| crystal | method | remark | result |
|---|---|---|---|
| rhombohedral zinc silicate (11-20) covered by rhombohedral bismuth(01-12) | r2SCAN+rVV10 | - | shortest interfacial contact distance 2.17 Å; interface dipole barrier -1.85 eV |
| cubic praseodymium dihydride (110)/cubic lanthanum zirconate (110) interface | r2SCAN+rVV10 with HSE06 band edges | this method failed a lab check: a barrier's change between two metals on one substrate; 4f levels left out | electron barrier height 1.21 eV; hole barrier height 4.34 eV |
| Sc0.8Y0.2O1.5/single-layer molybdenum disulfide stack | dielectric-dependent PBE0 | a learned potential made the glass; this method failed its lab check | computed band gap of the dielectric 5.954 eV |
| BiAlO3/La0.5Bi0.5Al0.25Ga0.75O3 heterojunction, strained to La0.5Bi0.5Al0.25Ga0.75O3 (001) | a dielectric-dependent hybrid + spin-orbit coupling | - | valence band offset of BiAlO3 with respect to La0.5Bi0.5Al0.25Ga0.75O3 0.243 eV; computed band gap of BiAlO3 2.871 eV; computed band gap of La0.5Bi0.5Al0.25Ga0.75O3 3.990 eV |
| hexagonal Ta2AlC(0001)/orthorhombic Ag2BaSnS4(010) interface | r2SCAN+rVV10 with HSE06 band edges | this method failed a lab check: a barrier's change between two metals on one substrate | electron barrier height 0.98 eV; hole barrier height 0.34 eV |
| monoclinic ScAl3N4(010) [wurtzite (11-20)] covered by cubic cobalt(II,III) oxide (111) | r2SCAN+rVV10 | - | ideal work of separation 1.96 J/m^2; shortest interfacial contact distance 1.91 Å; interface dipole barrier -0.13 eV |
| orthorhombic lead zirconate (011) covered by tetragonal molybdenum dioxide (101) | r2SCAN+rVV10 | - | shortest interfacial contact distance 1.86 Å; interface dipole barrier 0.24 eV |
| hexagonal osmium(10-11) covered by orthorhombic SrSn(010) | r2SCAN+rVV10 | - | ideal work of separation 2.12 J/m^2; shortest interfacial contact distance 2.75 Å; contact potential difference Φ(SrSn) − Φ(Os) -3.22 eV |
| cubic aluminum(111)/trigonal hafnium disulfide (0001) interface | r2SCAN+rVV10 with HSE06 band edges | this method failed a lab check: a barrier's change between two metals on one substrate | electron barrier height 0.24 eV; hole barrier height 1.60 eV |
| HfZn/hafnium oxide | r2SCAN with HSE06 band edges | a learned potential made the glass; doubtful | hole barrier height 4.303 eV |
| P6/mmm YGa2(10-11) on P63/mmc Ti2InN(0001) | r2SCAN+rVV10 | - | ideal work of separation 3.37 J/m^2; shortest interfacial contact distance 2.59 Å; contact potential difference Φ(YGa2) − Φ(Ti2InN) -0.72 eV |
| F-43m GaP(110) on P21/c Pb2O3(100) | r2SCAN+rVV10 | - | ideal work of separation 1.39 J/m^2; shortest interfacial contact distance 1.58 Å; interface dipole barrier 0.14 eV |